With GGA-PBEsol, we obtain for rhombohedral LuAlH$_{6}$ (lutetium aluminum hydride) (R$\bar{3}$m, no. 166) (at p = 4 GPa) (remark: doubtful) an electron band mass of 0.26 m₀.

With HSE, we obtain for rhombohedral Ga$_{4}$Al$_{3}$As$_{7}$ (gallium aluminum arsenide) (R3, no. 146) (at p = 6 GPa) an electron band mass of 0.32 m₀.

With GGA-PBEsol, we obtain for InGa3Al3As7 (R3m) (-2.25% biaxial strain in the (0001) plane) an electron band mass of 0.05 m₀.

Calculations on tetragonal Na$_{2}$InGaSe$_{4}$ (sodium indium gallium selenide) (I$\bar{4}$, no. 82) with r²SCAN yield an electron band mass of 0.24 m₀.

With r²SCAN, we obtain for rhombohedral Al$_{3}$BN$_{4}$ (R3m, no. 160) an electron band mass of 0.39 m₀.

Calculations on trigonal ScPbIO$_{6}$ (P312, no. 149) with GGA-PBEsol yield an electron band mass of 0.68 m₀.

With r²SCAN, we obtain for HgGa2O2Se2 (P1) an electron band mass of 0.17 m₀.

Calculations on trigonal In$_{3}$Al$_{3}$P$_{2}$As$_{4}$ (P3m1, no. 156) (biaxial ε$_{∥}$ = -0.75%, (0001) plane) with HSE yield an electron band mass of 0.10 m₀.

With LDA, we obtain for La2CCl2 (P-3m1) an electron band mass of 0.52 m₀.

With vdW-DF-cx, we obtain for gamma-MgH$_{2}$ (Pbcn, no. 60) an electron band mass of 0.51 m₀.

With GGA-PBEsol, we obtain for NaZn2AlSe4 (Aem2) an electron band mass of 0.15 m₀.

With SCAN+rVV10, we obtain for triclinic In$_{3}$AuO$_{6}$ (indium gold oxide) (P$\bar{1}$, no. 2) (at p = 2 GPa) an electron band mass of 0.23 m₀.

With rev-vdW-DF2, we obtain for HfTiSnS6 (Cm, #8) (remark: doubtful) an electron band mass of 0.75 m₀.

Calculations on triclinic C$_{20}$H$_{16}$ (P$\bar{1}$, no. 2) (at p = 3 GPa) with r2SCAN+D3(BJ) (remark: doubtful: the cell isn't fully relaxed) yield an electron band mass of 3.17 m₀.

Calculations on monoclinic Zn$_{4}$S$_{3}$Te (Pm, no. 6) with r²SCAN yield an electron band mass of 0.19 m₀.

Calculations on trigonal CsSrBiBr$_{6}$ (cesium strontium bismuth bromide) (P$\bar{3}$1c, no. 163) (using the CsCaBiBr$_{6}$ cell parameters) with r²SCAN yield an electron band mass of 2.14 m₀.

With r²SCAN, we obtain for rhombohedral PbHfS$_{3}$ (lead hafnium sulfide) (R3c, no. 161) (biaxial ε$_{∥}$ = -1.6%, (0001) plane) an electron band mass of 0.41 m₀.

With PBEsol+D3(BJ), we obtain for LiNbO3-type ZnSnO$_{3}$ (biaxial ε$_{∥}$ = +1.5%, (11$\bar{2}$0) plane) an electron band mass of 0.18 m₀.

With r²SCAN, we obtain for monoclinic Ag$_{3}$P$_{11}$ (silver phosphide) (Cm, no. 8) (at p = 1.5 GPa) an electron band mass of 0.50 m₀.

With r²SCAN, we obtain for monoclinic C$_{6}$H$_{5}$FN$_{2}$O$_{2}$ (P2$_{1}$/c, no. 14) (remark: doubtful) an electron band mass of 3.26 m₀.

With r2SCAN+D3(BJ), we obtain for triclinic ZrICl (P1, no. 1) (P1 atomic arrangement) (remark: doubtful) an electron band mass of 0.92 m₀.

With rev-vdW-DF2, we obtain for trigonal Mg$_{2}$Ga$_{2}$S$_{2}$Se$_{3}$ (P$\bar{3}$m1, no. 164) an electron band mass of 0.13 m₀.

With r²SCAN, we obtain for tetragonal SiSn (I$\bar{4}$, no. 82) (biaxial ε$_{∥}$ = -1.6%, (001) plane) an electron band mass of 0.26 m₀.

Calculations on rhombohedral ZnSnS$_{3}$ (zinc tin sulfide) (R$\bar{3}$, no. 148) with HSE yield an electron band mass of 0.21 m₀.